DFT results

Q: What does transition-state theory on optB88-vdW//r2SCAN+rVV10 (no better than guessing on published processes) give for the initial uptake of HfCl4 after the inhibitor (dimethylamino)trimethylsilane (100 Pa; a full layer wherever it stays) on bare Cu(111) versus bare amorphous HfO2 (precursor at 10 Pa) (remark: r2SCAN+rVV10 missed its lab check on sticking probabilities; first steps on ideal surfaces, not a film's selectivity; one patch of a glass that a learned potential made; the limits are for a further step that takes 1 s or no time; this approach missed its lab check on selectivity; uptake on bare HfO2 may be too high)?
A: The lower limit of log10 of the uptake rate on Cu(111) over that on bare HfO2 (150 °C) is -8.1, the lower limit of log10 of the uptake rate on Cu(111) over that on bare HfO2 (250 °C) is -9.6, the lower limit of log10 of the uptake rate on Cu(111) over that on bare HfO2 (350 °C) is -10.6, the upper limit of log10 of the uptake rate on Cu(111) over that on bare HfO2 (150 °C) is 0.0, the upper limit of log10 of the uptake rate on Cu(111) over that on bare HfO2 (250 °C) is 0.0 and the upper limit of log10 of the uptake rate on Cu(111) over that on bare HfO2 (350 °C) is 0.0.